Computed values

HSE06 hybrid DFT run on LiC2HO2 in P-1, (010) surface, 4.7 Å film finished: slab thickness between the outermost nuclei = 2.975 angstrom, shortest interatomic distance d_min = 1.082 angstrom
DFT (PBEsol) run on RaSr2S3 in P-3m1, #164, neutral S monovacancy (next to 6 Sr), supercell of 24 atoms (remark: doubtful) finished: net μ_spin per cell = 0.330 μB, largest local spin magnetic moment μ_spin = 0.007 μB
HISS run on MgPb2SSe2 in Imm2, #44, (010)-oriented surface, film thickness 5.9 Å finished: electron affinity = 2.99 eV
HLE17 run on chalcopyrite AgAlS2, Ti-on-Al substitution, 1-in-8 replacement (remark: doubtful) finished: calculated width of the largest electronic gap close to EF = 0.875 eV; vs experimental value: undoped AgAlS2 (chalcopyrite, I-42d): band gap 3.13 eV